First-principles data

Formula	Space group	Case	Functional	Remark	Result
trigonal B6PAs3Sb2	P3m1, No. 156	Bi at the As position (Bi_As) (site 1 of 3), 1 in 12	PET-OMat-S (machine-learned potential)	-	substitutional energy 2.22 eV
D019 Ni3In	-	Sb at the In position (Sb_In), 1 in 6	OFR2	doubtful: it includes the strain energy of another functional's geometry	substitutional energy -0.37 eV
hexagonal FGT (Fe3GeTe2)	P63/mmc, No. 194	atomically thin sheet, 1 layer	LDA	-	total magnetic moment per atom 0.99 μB per atom
tetragonal TiTaCo2 (1 1 0)	P4/mmm, No. 123	8.0 Å film	GGA-PBEsol	-	E_vac − EF 4.38 eV